DFT results

r2SCAN meta-GGA gives interstitial H (charge -1) in Ga2O3 in the amorphous state (remark: not checked against measurements; a learned potential made the glass; with the core hole its sign may differ; some sites aren't minima in HSE06; some sites include a lasting rearrangement of the glass; most sites probably have a lower form) a 1σ dispersion of the initial-state O 1s binding energy shift among 33 sites, averaged per site over O within 4 Å of the defect, relative to the same atoms without the defect of 0.13 eV.